According to r2SCAN meta-GGA, the (100) surface of Cu2SiS3 in Imm2 has an E_vac − E_VBM of 5.43 eV. At the r2SCAN+rVV10 level, the (0001) surface of Sb2Te2S in R-3m shows an E_vac − E_VBM of 5.02 eV. According to r2SCAN meta-GGA, rhombohedral BeAl₂C₂(112̄0) in R3m has an E_vac − E_VBM of 5.00 eV. According to r2SCAN+D4, orthorhombic Hg(NO₃)₂(010) in Ccce has an E_vac − E_VBM of 8.65 eV.